[DD-RSH-CAM] Si2CN4 (space group Aea2), interstitial P: nearest-neighbour P–C distance, charge state -3 = 1.86 Å